Calculated properties

formula; symmetry; system; theory; remark; result
hydroxylated α-Al2O3(0001), with 15.3 bridging OH per nm²; -; reaction O-H* + Si(NCO)4 → O-Si(NCO)3* + HNCO (first ligand exchange), computational cell spanning 1.37 nm^2; r2SCAN+rVV10; -; "ZPE contribution to Ea (from the adsorbed state) -0.02 eV; zero-point energy correction to the transition-state energy relative to the separated reactants -0.03 eV; zero-point energy correction to the adsorption energy before reaction 0.00 eV; reaction zero-point energy change ΔZPE (infinitely separated reactants to infinitely separated products) -0.06 eV"
elementary step SiI3* + * → SiI2* + I* on Mo5Si3(110) with Si termination; -; -; r2SCAN+rVV10//rev-vdW-DF2; not checked against measurements; surface reaction energy ΔE, each adsorbate in its own cell -1.15 eV
BN; No. 216; Mg_B–H_i center, most stable configuration of each charge state; DFT-HSE06; not checked against measurements; "hydrostatic strain-induced shift in formation energy for charge state q = 0 at ΔV/V = -1.5% 464 meV; hydrostatic strain-induced shift in formation energy for charge state q = 0 at ΔV/V = +1.5% -455 meV; ΔEf at -2% biaxial strain in the (001) plane, lowest-energy defect orientation, q = 0 949 meV; ΔEf at +2% biaxial strain in the (001) plane, lowest-energy defect orientation, q = 0 -959 meV; formation energy at -1% strain under [110] uniaxial stress relative to the unstrained crystal, charge state 0, energetically most favourable orientation 218 meV; formation energy at +1% strain under [110] uniaxial stress relative to the unstrained crystal, charge state 0, energetically most favourable orientation -263 meV"
amorphous In-Ga oxide (In:Ga = 1:5); -; "O atom (bonded to 1 In and 2 Ga; to 2 In and 2 Ga without the defect; 3.75 Å from the defect) at an O vacancy holding one H (charge +1; as H on metal; the missing O was bonded to 1 In and 2 Ga; nearest metals Ga at 1.8 Å, In at 2.3 Å, Ga at 3.0 Å, Ga at 3.6 Å and Ga at 3.7 Å)"; HSE06 on r2SCAN geometries; "such values missed their lab check; a learned potential made the glass; includes a lasting rearrangement of the glass"; ¹⁷O quadrupole coupling C_Q (eQV_zz/h) 5.00 MHz
α-cristobalite SiO2(101) with 4.9 single silanols per nm²; -; "reaction O-SiH3* + Me2NNH2 → O-SiH2(NHNMe2)* + H2 (co-reactant's ligand exchange; following O-H* + SiH3(NiPr2) → O-SiH3* + HNiPr2; the grafted Si is bonded to one O of the surface), 1.63 nm² cell"; r2SCAN+rVV10; -; "energy of the slab's highest occupied state with respect to vacuum after reaction and desorption of any gaseous byproduct -5.79 eV; slab LUMO energy relative to vacuum after the reaction step (any gaseous product removed) -1.18 eV; Δμ⊥ per cell after the step vs. the surface before it (positive outward, any gas product removed) 0.39 e Å"
amorphous oxide of In and Zn in the atomic ratio 1:2; -; O atom (neighbours Zn at 2.02 Å (which has 4 O), Zn at 2.04 Å (4 O), In at 2.09 Å (5 O), In at 2.16 Å (6 O)), melt-quench model no. 1, without defects, 1 eV smearing, energy calibration from the experimental ZnO peak position; r2SCAN with a full core hole; "such values missed their lab check; a learned potential made the glass"; "X-ray absorption onset E_onset at the O K edge (0.25 Mb criterion) 532.15 eV; centre of gravity of the oxygen K-edge X-ray absorption spectrum over 528–548 eV 538.48 eV; location of the 1st of 3 maxima in the O K-edge absorption cross-section 534.0 eV; O K-edge NEXAFS peak energy (2nd peak out of 3) 537.2 eV; O K-edge XANES peak position (peak 3 of 3) 545.8 eV"
the reaction Ni(iPr-amd)2(g) + 2 SiH3N(CH3)2(g) → NiSi2(s) + 7 C2H4(g) + 6 HCN(g) + 9 H2(g); -; iPr-amd: N,N'-diisopropylacetamidinate; optB88-vdW//rev-vdW-DF2; this method missed its lab check, putting depositions too far uphill; "electronic energy of reaction 15.84 eV; ΔG_rxn (200 °C, each gas at 1 bar) 0.26 eV; ΔG_rxn (300 °C, each gas at 1 bar) -2.47 eV; ΔG_rxn (400 °C, each gas at 1 bar) -5.20 eV"
P21/c monoclinic phase of HfO2 with La dopants on 3.12% of cation sites and P co-dopants on 3.12%; -; no applied stress, one SQS realization with cell contents Hf30LaPO64; DFT (LDA); not checked against measurements; energy relative to the polar orthorhombic Pca2_1 phase -30.4 meV per formula unit
one H atom on free-standing monolayer h-BN with a vacancy cluster of one N and its three nearest neighbours; -; position: landing site; HSE06-D3(BJ) on r2SCAN+rVV10 geometries; bonds of the sheet break open; "net magnetic moment 1 μB; computed Γ-point band gap (68-atom sheet supercell) 2.08 eV"
gas-phase formation of SnH2(CH3)2 and SiH3CH3 from SnH(CH3)3 and SiH4 via ligand exchange; -; -; transition-state theory with Eckart tunneling on r2SCAN-D4//ωB97X-D3(BJ); not checked against measurements; "base-10 logarithm of the limiting high-pressure rate constant k∞ in cm³ molecule⁻¹ s⁻¹ at 100 °C -47.9; base-10 logarithm of the limiting high-pressure rate constant k∞ in cm³ molecule⁻¹ s⁻¹ at 200 °C -40.5; base-10 logarithm of the limiting high-pressure rate constant k∞ in cm³ molecule⁻¹ s⁻¹ at 300 °C -35.7; base-10 logarithm of the limiting high-pressure rate constant k∞ in cm³ molecule⁻¹ s⁻¹ at 400 °C -32.3"
Cu; No. 225; interstitial C paired with Ir substituting for Cu, cell with 108 lattice sites, defect–defect distance 1.89 Å, 4 bridging host atoms, C 5-fold coordinated to Cu; DFT-r2SCAN; -; "relaxation volume difference ΔΩ_rel (pair minus sum of isolated defects) 0.6 Å^3; greatest distance moved by a host atom 0.16 Å; partial charge on iridium from Bader analysis -0.38 e; minimum Ir-Cu distance 2.53 Å; displacement of Ir from the ideal lattice site 0.10 Å; partial charge on carbon from Bader analysis -0.84 e"
amorphous oxide of In and Zn in the atomic ratio 5:1; -; In atom (bonded to 5 O at 2.09 to 2.22 Å) (the higher in coupling of 2 such), pristine structure from quench run 6; LAK on r2SCAN geometries; "such values missed their lab check, which had only other elements; a learned potential made the glass"; indium-115 quadrupolar coupling C_Q 238 MHz
monoclinic ZrO2; No. 14; C_O, 3-fold Zr-coordinated O site, mean distance 2.09 Å, total magnetic moment 1 μB for q = +5 and 0 μB for q = +4, metastable configuration for q = +4; DFT-HSE06; "it has rearranged away from the named sites; one charge is never the lowest (negative U); the host also self-traps holes; such energies were too low in their lab check"; "vertical PL energy, valence band hole captured by the defect at q = +4 0.92 eV; vertical valence-band-to-defect transition energy, initial charge +5 4.28 eV"
polar orthorhombic (Pca21) HfO2 with Be on 3.12% of the cation sites and compensating vacancies on 1.56% of the O sites; -; (111) film at +2% biaxial strain, one quasi-random Hf31BeO63 cell, uniform polarization reversal with the polar and spacer layers swapping roles; DFT-PBEsol; not checked against measurements; "total energy change on polarization reversal with the dopant configuration frozen 0.2 meV per formula unit; spontaneous polarization Ps (half the switched charge along c) 41.7 μC/cm²"
reactant complex of the gas-phase ligand exchange Ti(N(CH3)2)2Cl2 + AlH3 → TiH(N(CH3)2)2Cl + AlH2Cl; -; singlet spin state; ωB97X-D3(BJ); -; "d(Al–Cl) for the bond formed by the reaction 4.22 Å; aluminum-chlorine bond order from Mayer analysis for the bond that the reaction forms 0.00"
Mg-doped wurtzite ZnS with Mg on 16.7% of cation sites; -; no applied stress, one SQS realization with cell contents Zn40Mg8S48; r2SCAN+rVV10; -; "volume/cation 39.75 Å^3; c/a 1.637; mean u parameter 0.3749"